First-principles data

* Cs₂AuAsI₆ (P4/mmm): PBEsol heat of formation -0.9 eV per atom